First-principles data

## KNiF4 (P-62m)
r2SCAN+U results
density: 3.44 g/cm3
E_hull (compound itself excluded from the hull): 72 meV/atom